{"formula": "Pb3Sn2Se5", "sg": "Immm", "case": "(100) face, 8.5 Å thick", "xc": "DFT-HSE06", "E_vac − E_VBM [eV]": 4.83}